Simulation summary

Formula, Space group, System, Functional, Remark, Result
baddeleyite (ZrO₂), -, "vacancy-Si pair (V_O–Si_Zr), charge -1, spin 1/2, on the O site with 3 Zr at a mean 2.09 Å, about C1 symmetry, nucleus: Zr with 6 O at 2.03 to 2.31 Å and 1 Si at 2.77 Å, 2.77 Å from the atom with the most spin", HSE06, -, ⁹¹Zr quadrupole coupling constant C_Q -32.0 MHz; asymmetry parameter η 0.88; Voronoi spin population of the atom 0.184 electrons; s contribution to the site's PAW-sphere spin magnetisation 0.018 electrons; net p-electron spin within the atom's projector augmented-wave sphere 0.004 electrons; atomic d spin population ρ_d (PAW sphere) 0.115 electrons
ordered Hf₀.₅Zr₀.₅O₂, #7, "Mg-C pair (Mg_Hf–C_O), polar orthorhombic phase, Hf and Zr in alternate (001) planes, charge -1, spin 1/2, on the O site with 2 Hf and 1 Zr at a mean 2.11 Å, about C1 symmetry, nucleus: Zr with 7 O at 2.02 to 2.28 Å and 1 C at 2.54 Å, 2.54 Å from the atom with the most spin", HSE06, -, ⁹¹Zr quadrupole coupling constant C_Q 23.0 MHz; asymmetry parameter η 0.56; Voronoi spin population of the atom 0.020 electrons; atomic d spin population ρ_d (PAW sphere) 0.013 electrons
O4 Si1 Zr1, #141, "vacancy-Al pair (V_O–Al_Si), charge +2, spin 1/2, about C1 symmetry, nucleus: Zr with 8 O at 2.11 to 2.31 Å, 2.18 Å from the atom with the most spin", PBEsol on HSE06 geometries, -, ⁹¹Zr quadrupole coupling constant C_Q -22.7 MHz; Voronoi spin population of the atom -0.011 electrons
HfO2, Pca21, "C on O's site next to Zr on Hf's site, charge -1, spin 1/2, on the O site with 4 Hf at a mean 2.18 Å, about C1 symmetry, nucleus: Zr with 6 O at 2.05 to 2.29 Å and 1 C at 2.19 Å, part of the defect, 2.19 Å from the atom with the most spin", HSE06, this charge is never the stable one; the electron may be partly the host's own, ⁹¹Zr quadrupole coupling constant C_Q -19.5 MHz; asymmetry parameter η 0.59; Voronoi spin population of the atom 0.069 electrons; s contribution to the site's PAW-sphere spin magnetisation 0.010 electrons; net p-electron spin within the atom's projector augmented-wave sphere 0.004 electrons; atomic d spin population ρ_d (PAW sphere) 0.048 electrons